Computed values

HSE06 predicts that a two-dimensional crystal of ordered HfSe0.75S0.25Te (remark: doubtful: it includes the strain energy of another functional's geometry) has an energy of mixing from HfSeTe and HfSTe as such sheets of -2.538 meV/atom.